Computed values

## amorphous form of InGaZnO₄, O atom (bonded to 2 In and 1 Zn; 2.89 Å from the defect) at an O vacancy holding one H (charge -1; as H on metal; the missing O was bonded to 3 In and 1 Ga; nearest metals In at 1.6 Å, In at 1.8 Å, In at 2.2 Å, Zn at 3.5 Å and Ga at 3.6 Å)
r2SCAN meta-GGA results
remark: not checked against measurements; a learned potential made the glass; metals trap two of the electrons, and in HSE06 such forms are almost never as stable as charge +1; without the cell's charged background, about 0.2 eV higher per unit of positive charge; with the core hole its sign may differ
initial-state contribution to the O 1s binding energy shift from the average over O atoms in the defect-free film: -0.50 eV
O 1s binding energy shift without final-state effects, relative to the same atom in the absence of the defect: -0.18 eV

## Σ33 (554)[1-10] symmetric tilt grain boundary in bcc Mo
r2SCAN meta-GGA results
remark: this method missed its lab check
grain boundary energy (γ_gb): 2.142 J m-2
excess volume per area, ΔV/A: 0.27 Å

## Ge (Fd-3m, #227), interstitial Ar at the coherent twin boundary on (111), charge state 0, relative to its most stable bulk site
r2SCAN (VASP) results
remark: not checked against measurements
relative energy of the site adjacent to 6 germanium atoms at a distance of 0.0 Å from the middle of the fault: -1.453 eV
relative energy of the site adjacent to 4 germanium atoms at a distance of 2.9 Å from the middle of the fault: 0.007 eV
relative energy of the site adjacent to 4 germanium atoms at a distance of 7.0 Å from the middle of the fault: 0.002 eV

## amorphous SiO₂ surface model (OH coverage = 4.1 nm⁻²), band of the symmetric Si-O stretch of OH bonded to Si (mixed with the motion of the slab's own bonds; one mode per cell) at the reacting site after the step O-H* + SiMe3Cl → O-SiMe3* + HCl, 1.5 nm² surface cell
rev-vdW-DF2 results
remark: one small patch, and a learned potential made the glass; the product may have lower forms
mean internuclear distance r of the bonds taking part in the stretch: 1.636 Å